Simulation summary

[r²SCAN] non-polar orthorhombic (Pbcn) HfO2 with In on 12.5% of the cation sites and Nb on 12.5% of the cation sites, stress-free, one quasi-random Hf24In4Nb4O64 cell (remark: not checked against measurements): shortest lattice parameter of the pseudocubic cell = 4.891 angstrom, pseudocubic lattice parameter bpc, with apc ≤ bpc ≤ cpc = 5.215 angstrom, longest pseudocubic lattice constant = 5.752 angstrom